DFT results

With RPBE ΔSCF on r2SCAN+rVV10 geometries, we obtain for a surface Rh atom (bonded to 9 Rh, and to W of the adsorbate; 0.2 Å above the adsorbate-free surface's top heavy atom) beside the adsorbed product of the step WF6 → WF5* + F* on uncovered (111) face of rhodium (at a coverage of 1.01/nm²) (remark: its lab check passed, but had no case like this; the product may have lower forms) a Rh 3d5/2 binding energy (referenced to the Fermi level, calibrated to one measured line) of 307.41 eV and a Rh 3d5/2 CLS relative to the substrate component of 0.19 eV.